rev-vdW-DF2 predicts that NiBr2 (P42/mnm) (remark: doubtful) has a lowest Γ-point phonon frequency excluding acoustic modes (imaginary reported as negative) of 37.03 cm⁻¹.
SevenNet-0 (machine-learned potential) gives PbB2SiO6 (R-3) a lowest Γ-point phonon frequency excluding acoustic modes (imaginary reported as negative) of 84.68 cm⁻¹.
RPBE gives a sheet of BAs a lowest Γ-point phonon frequency excluding acoustic modes (imaginary reported as negative) of 135.7 cm⁻¹.
PET-OMat-S+D3(BJ) (machine-learned potential) gives ordered CdSe0.8Te0.2 (I-4m2) a lowest Γ-point phonon frequency excluding acoustic modes (imaginary reported as negative) of 26.94 cm⁻¹.